Task: estimate the PBEsol+DMFT result for ZrV2C2 in R-3m (on the lattice of TaV2C2).
Answer: calculated electronic band gap 0.00 eV

Task: estimate the BEEF-vdW result for Cs2SrCaH6 in #225.
Answer: V/N 22.1 Å3/atom

Q: What does DFT (PBEsol) give for Ti3Mo3Ge2Si in #189 (remark: without LO-TO splitting)?
A: The highest phonon wavenumber at q = 0 (without LO–TO splitting) is 456 1/cm.

Task: estimate the HSE06 hybrid DFT result for Sn3AuN in #221.
Answer: formation enthalpy 0.63 eV per atom

Task: estimate the optB88-vdW result for Sr2AgGa3 in #25 (remark: doubtful: it relaxed to a cell whose proportions differ from the given one's by over 8%).
Answer: V/N 26.2 Å3/atom

Task: estimate the r2SCAN meta-GGA result for α-Si3N4 in P31c (+6.75% shear strain between [0001] and [11-20]).
Answer: strain energy 20.40 meV atom⁻¹ and shear stress 9.303 GPa

Task: estimate the HSE06 hybrid DFT result for Ti4Ru4C3N in #107.
Answer: density of states within about 0.4 eV of the Fermi energy 0.410 states/eV per atom

Q: What does r2SCAN-L give for Sn2Se3 in C2/m?
A: The density of states within about 0.4 eV of the Fermi energy is 0.424 states/eV per atom.